DFT results

MnSn2(BO3)2 (C2/m) (at 300 K) was studied in r2SCAN+U+rVV10, where its frequency below which heat is carried in 100 nm grains (50%) equals 50 cm-1 and its frequency below which heat is carried in 100 nm grains (90%) equals 188 cm-1. Within r2SCAN+rVV10, TiSe5 (Cmcm) (at 300 K) is found to have a frequency below which heat is carried in 100 nm grains (50%) of 60 cm-1 and a frequency below which heat is carried in 100 nm grains (90%) of 124 cm-1. Within r2SCAN+rVV10, IrBa6P2Br3 (C2/m, monoclinic) (at 600 K) is found to have a frequency below which heat is carried in 100 nm grains (50%) of 37 cm-1 and a frequency below which heat is carried in 100 nm grains (90%) of 83 cm-1. MnCa2SbO6 (P21/m, monoclinic) (at 600 K) was studied in r2SCAN+U, where its frequency below which heat is carried in 100 nm grains (50%) equals 84 cm-1 and its frequency below which heat is carried in 100 nm grains (90%) equals 403 cm-1. Within r2SCAN, CdCuF4 (I4/mcm, tetragonal) (at 300 K) is found to have a frequency below which heat is carried in 100 nm grains (50%) of 65 cm-1 and a frequency below which heat is carried in 100 nm grains (90%) of 243 cm-1. CrBaAsO6 (P312, trigonal) (at 300 K) was studied in r2SCAN+U, where its frequency below which heat is carried in 100 nm grains (50%) equals 71 cm-1 and its frequency below which heat is carried in 100 nm grains (90%) equals 227 cm-1. In2BaAs2 (P2/m, monoclinic) (at 600 K) was studied in r2SCAN+rVV10, where its frequency below which heat is carried in 100 nm grains (50%) equals 46 cm-1 and its frequency below which heat is carried in 100 nm grains (90%) equals 93 cm-1. Within r2SCAN, calcite-type aluminum orthoborate (at 600 K) is found to have a frequency below which heat is carried in 100 nm grains (50%) of 244 cm-1 and a frequency below which heat is carried in 100 nm grains (90%) of 416 cm-1. Within r2SCAN, Al3CuAs2Se2 (P-4m2, tetragonal) (at 300 K) is found to have a frequency below which heat is carried in 100 nm grains (50%) of 85 cm-1 and a frequency below which heat is carried in 100 nm grains (90%) of 157 cm-1. Mg5CaP4 (P-3m1, trigonal) (at 600 K) was studied in r2SCAN, where its frequency below which heat is carried in 100 nm grains (50%) equals 100 cm-1 and its frequency below which heat is carried in 100 nm grains (90%) equals 278 cm-1. Within r2SCAN, Mg2BN2Br (C2/c, monoclinic) (at 600 K) is found to have a frequency below which heat is carried in 100 nm grains (50%) of 110 cm-1 and a frequency below which heat is carried in 100 nm grains (90%) of 387 cm-1. Within r2SCAN, beta-lanthanum disulfide (at 600 K) is found to have a frequency below which heat is carried in 100 nm grains (50%) of 60 cm-1 and a frequency below which heat is carried in 100 nm grains (90%) of 141 cm-1. Within r2SCAN, CrSc3Mg2S8 (R-3m, rhombohedral) (at 300 K) is found to have a frequency below which heat is carried in 100 nm grains (50%) of 76 cm-1 and a frequency below which heat is carried in 100 nm grains (90%) of 222 cm-1. BiAuO3 (Pnma) (at 600 K) was studied in r2SCAN+rVV10, where its frequency below which heat is carried in 100 nm grains (50%) equals 50 cm-1 and its frequency below which heat is carried in 100 nm grains (90%) equals 178 cm-1. Within r2SCAN+rVV10, IrAgCl6 (C2, monoclinic) (at 300 K) is found to have a frequency below which heat is carried in 100 nm grains (50%) of 34 cm-1 and a frequency below which heat is carried in 100 nm grains (90%) of 99 cm-1. Within r2SCAN+rVV10, ZnSr2As2 (Cmc21, orthorhombic) (at 600 K) is found to have a frequency below which heat is carried in 100 nm grains (50%) of 44 cm-1 and a frequency below which heat is carried in 100 nm grains (90%) of 137 cm-1. TiLa2S5 (Pnma, orthorhombic) (at 600 K) was studied in r2SCAN, where its frequency below which heat is carried in 100 nm grains (50%) equals 56 cm-1 and its frequency below which heat is carried in 100 nm grains (90%) equals 146 cm-1. Within r2SCAN+U, CrAlMgO4 (Imma, orthorhombic) (at 600 K) is found to have a frequency below which heat is carried in 100 nm grains (50%) of 139 cm-1 and a frequency below which heat is carried in 100 nm grains (90%) of 379 cm-1. Within r2SCAN, RuNa3O4 (C2/m, monoclinic) (at 600 K) is found to have a frequency below which heat is carried in 100 nm grains (50%) of 71 cm-1 and a frequency below which heat is carried in 100 nm grains (90%) of 313 cm-1. Within r2SCAN, Bi2CeLi3 (P-3m1, trigonal) (at 300 K) is found to have a frequency below which heat is carried in 100 nm grains (50%) of 47 cm-1 and a frequency below which heat is carried in 100 nm grains (90%) of 77 cm-1. Within r2SCAN, Pd3Nb2Se8 (Pbam, orthorhombic) (at 600 K) is found to have a frequency below which heat is carried in 100 nm grains (50%) of 51 cm-1 and a frequency below which heat is carried in 100 nm grains (90%) of 109 cm-1. MnCa2N3 (P-1, triclinic) (at 600 K) was studied in r2SCAN, where its frequency below which heat is carried in 100 nm grains (50%) equals 96 cm-1 and its frequency below which heat is carried in 100 nm grains (90%) equals 326 cm-1. Within r2SCAN, Y2SiO4S (Pbcm, orthorhombic) (at 300 K) is found to have a frequency below which heat is carried in 100 nm grains (50%) of 88 cm-1 and a frequency below which heat is carried in 100 nm grains (90%) of 273 cm-1. Within r2SCAN, russellite bismuth tungstate (at 300 K) is found to have a frequency below which heat is carried in 100 nm grains (50%) of 92 cm-1 and a frequency below which heat is carried in 100 nm grains (90%) of 459 cm-1.